DFT results

When Na2La2Ti2GeO10 (I4/mmm) is calculated with r2SCAN meta-GGA, the total magnetic moment per atom is 0.00 μB per atom. When Ta8MoN15 (C2/m) is calculated with r2SCAN meta-GGA, the total magnetic moment per atom is 0.00 μB per atom. We ran r2SCAN meta-GGA on CsTa14Si14N35 (P-3) and found that its total magnetic moment per atom is 0.00 μB per atom. When K2InCr2VS8 (C2/m) is calculated with r2SCAN meta-GGA (remark: the magnetic order is undecided), the total magnetic moment per atom is 0.43 μB per atom. We ran r2SCAN meta-GGA on CoAl6Ge2 (P-62m) and found that its total magnetic moment per atom is 0.00 μB per atom. When YNi (Cmcm) is calculated with r2SCAN meta-GGA, the total magnetic moment per atom is 0.00 μB per atom. We ran r2SCAN meta-GGA on CsAlGeO4 (Pmma) and found that its total magnetic moment per atom is 0.00 μB per atom. We ran r2SCAN meta-GGA on AgNb2Se4 (Cm) and found that its total magnetic moment per atom is 0.00 μB per atom. When NaSnN (P3m1) is calculated with r²SCAN+rVV10, the total magnetic moment per atom is 0.00 μB per atom. When TlZr4Te5 (P3m1) is calculated with r²SCAN+rVV10, the total magnetic moment per atom is 0.00 μB per atom. When BaThAl (R-3m) is calculated with r²SCAN+rVV10, the total magnetic moment per atom is 0.00 μB per atom. We ran r2SCAN meta-GGA on ScMnCo (P4mm) (remark: the magnetic order is undecided) and found that its total magnetic moment per atom is 0.00 μB per atom. We ran r2SCAN meta-GGA on dilithium sulfide (P42/mnm) and found that its total magnetic moment per atom is 0.00 μB per atom. We ran r2SCAN meta-GGA on RbW18Mo8Bi4 (P4/mmm) and found that its total magnetic moment per atom is 0.00 μB per atom. We ran r2SCAN meta-GGA on ZnZr(PO4)2 (I-4m2) and found that its total magnetic moment per atom is 0.00 μB per atom. When CdGa2Se4 (R3) is calculated with r²SCAN+rVV10, the total magnetic moment per atom is 0.00 μB per atom.